First-principles data

delta′-NbN (P63/mmc), at 1.5 GPa; PBEsol; DOS within ~0.2 eV of E_F: 0.315 states/eV per atom; Fermi velocity averaged over the Fermi surface: 4.316 10⁵ m/s
rock-salt cadmium monoxide, (110) in-plane biaxial strain of +2%; MS2; DOS within ~0.2 eV of E_F: 0.193 states/eV per atom; Fermi velocity averaged over the Fermi surface: 2.157 10⁵ m/s; E(ε) − E(0): 6.248 meV per atom; average in-plane normal stress (+ tensile, − compressive): 3.901 GPa
Y3In4Al2 (C2/m, monoclinic); LDA; DOS within ~0.2 eV of E_F: 0.355 states/eV per atom
V2Cu (P-3m1, trigonal); r2SCAN; DOS within ~0.2 eV of E_F: 1.185 states/eV per atom
MoNi2Ga (P4/mmm, tetragonal); MS2; DOS within ~0.2 eV of E_F: 0.780 states/eV per atom; Fermi velocity averaged over the Fermi surface: 3.898 10⁵ m/s
Cd4PbTe5 (R-3m); PBEsol (remark: doubtful); DOS within ~0.2 eV of E_F: 0.313 states/eV per atom
Lu6NiIn2 (P-62m); PBEsol; DOS within ~0.2 eV of E_F: 1.144 states/eV per atom
PdTe2 (palladium ditelluride) (P-3m1, trigonal), +2.25% shear, axes [0001] and [1-100]; PBEsol; DOS within ~0.2 eV of E_F: 0.490 states/eV per atom; Fermi velocity averaged over the Fermi surface: 6.377 10⁵ m/s; E(ε) − E(0): 0.808 meV per atom; shearing stress: 0.545 GPa
W6PtRh (P4/mmm, tetragonal); PBEsol; DOS within ~0.2 eV of E_F: 0.882 states/eV per atom
ZrPdAg (I4mm, tetragonal); rMS-RPBEl; DOS within ~0.2 eV of E_F: 0.420 states/eV per atom; Fermi velocity averaged over the Fermi surface: 4.906 10⁵ m/s
SrIr3Zn2 (P6/mmm); r2SCAN; DOS within ~0.2 eV of E_F: 1.021 states/eV per atom
HfZrAg8 (C2/m, monoclinic); HSE06; DOS within ~0.2 eV of E_F: 0.372 states/eV per atom
Mo2WIr3AlGe2 (Pm, monoclinic); HSE06; DOS within ~0.2 eV of E_F: 0.584 states/eV per atom
Eu4GeSTe4 (I4mm, tetragonal); PBEsol; DOS within ~0.2 eV of E_F: 1.366 states/eV per atom; spin polarization P close to the Fermi level: 92.90 %; maximum atom-resolved spin moment: 6.840 μB
CN (P63mc, hexagonal); LDA; DOS within ~0.2 eV of E_F: 0.419 states/eV per atom; Fermi velocity averaged over the Fermi surface: 5.402 10⁵ m/s
CuTe (cupric telluride) (P4/nmm, tetragonal); rVV10; DOS within ~0.2 eV of E_F: 0.570 states/eV per atom; Fermi velocity averaged over the Fermi surface: 5.417 10⁵ m/s